Calculated properties

Calculations on hafnium zirconium titanium selenide (Hf₂ZrTiSe₈) [P3̄m1, no. 164] (-1.2% biaxial strain in the (0001) plane) with r²SCAN+D3(BJ) yield a lattice constant a of 3.666 Å, a lattice parameter c of 24.69 Å, a D_calc of 6.516 g/cm^3, an average nearest-neighbor distance of 2.633 Å, a shortest Ti–X distance (X in the first shell) of 2.576 Å and a maximum distance from Ti to its first-shell neighbors of 2.576 Å.